Calculated properties

- tetragonal Ag2 Pd5 Zr1 in I4/mmm: HSE06 calculated band gap 0.0 eV
- orthorhombic N3 Nb1 Zr3 (010) in Cmcm, 9.0 Å film: r²SCAN+SOC work function 2.5 eV
- tetragonal As1 La2 Se1 in P4/mmm, neutral Se self-interstitial, 32-atom cell, from the pure elements: r2SCAN formation energy 0.9 eV
- orthorhombic Co2 Cu2 Pt1 (110) in Immm, 8.4 Å film: PBEsol magnetic moment 0.7 μB/atom
- monoclinic Pt1 S6 Sn2 in C2/m: r²SCAN+D3(BJ) mean spacing of the layers 5.738 Å
- tetragonal Co2 Fe1 Ni2 Pt5 (110) in P4/mmm, 3.8 Å film: r2SCAN work function 5.2 eV
- tetragonal Pt5 Ta4 Zn1 (101) in P4/mmm, 5.6 Å film: r2SCAN surface energy 2.5 J/m2
- rhombohedral S1 Sn5 Te4 (11$\bar{2}$0) in R$\bar{3}$m, 8.8 Å film: r2SCAN electron affinity 3.9 eV